At the mBEEF level, MoCoGe (space group P6_3/mmc) (external pressure of 6 GPa) (remark: doubtful: it includes the strain energy of another functional's geometry) shows a H − H(Pnma) of 129.3 meV per atom.